DFT results

| formula | case | functional | closest Cl-Ni separation at the solute atom [Å] | closest Cl-Si separation at the solute atom [Å] | net atomic charge of the Cl solute (Bader) [e] | volume of the Voronoi polyhedron around the Cl solute [Å³] |
|---|---|---|---|---|---|---|
| NiSi (MnP-type), (111) twin boundary, Cl on Ni site | optimal segregation site, A = 1.14 nm² per solute atom | r2SCAN | 2.29 | 2.30 | -0.86 | 15.4 |